DFT results

Nb substituting for Ta in Ta2RuCo5 [Cmmm] (1 in 8) was studied in r²SCAN+SOC, where its electronic density of states near the Fermi level (within about 0.4 eV) equals 0.927 states/eV per atom.

A Sn-on-Tl substitution (SnTl) in AgFr2I6Tl [No. 225] (1 of 4 replaced) was studied in DFT (r2SCAN) (remark: doubtful), where its electronic density of states near the Fermi level (within about 0.4 eV) equals 0.288 states/eV per atom.

A Ge-on-C substitution (GeC) in B2CLu [No. 55] (1 of 8 replaced) was studied in r²SCAN+SOC, where its electronic density of states near the Fermi level (within about 0.4 eV) equals 0.173 states/eV per atom.

A Sn-on-Ga substitution (Sn(Ga)) in GaTaV2 [No. 123] (x_Sn = 25%) was studied in DFT (PBEsol), where its electronic density of states near the Fermi level (within about 0.4 eV) equals 0.873 states/eV per atom.

A Mo-on-vanadium substitution (Mo(V)) in Co9TiV2 [No. 123] (1 of 8 replaced) was studied in DFT (PBEsol), where its electronic density of states near the Fermi level (within about 0.4 eV) equals 1.103 states/eV per atom.

Within AM05, a Pd-on-Al substitution (PdAl) in CaF2-type platinum dialuminide (1 of 16 replaced) is found to have an electronic density of states near the Fermi level (within about 0.4 eV) of 0.400 states/eV per atom.

A neutral Ta self-interstitial (Ta(i)) in Se5TaTeZr2 [No. 1] (36 atoms/cell) was studied in HISS, where its electronic density of states near the Fermi level (within about 0.4 eV) equals 0.298 states/eV per atom.

A Pt-on-Ru substitution (PtRu) (next to 5 Ni, 3 Ru and 6 Si) in NiRuSi [No. 156] (x_Pt = 8.33%) was studied in AM05, where its electronic density of states near the Fermi level (within about 0.4 eV) equals 0.607 states/eV per atom.

Within DFT (PBEsol), InIr4Sb3Sr2 [No. 115] is found to have an electronic density of states near the Fermi level (within about 0.4 eV) of 0.554 states/eV per atom.

Within DFT (PBEsol), a neutral Pt vacancy (next to 2 Pt and 8 Ti) in Ti3Pt5 [P4/mmm] (32-atom cell) is found to have an electronic density of states near the Fermi level (within about 0.4 eV) of 0.566 states/eV per atom.

A Ga-on-Ge substitution (GaGe) (next to 5 Ni and 4 Pt) in Ge2Ni3Pt [No. 99] (x_Ga = 12.5%) was studied in vdW-DF-cx, where its electronic density of states near the Fermi level (within about 0.4 eV) equals 0.301 states/eV per atom.

Within HSE03, CHf6N6Zr [No. 8] is found to have an electronic density of states near the Fermi level (within about 0.4 eV) of 0.243 states/eV per atom.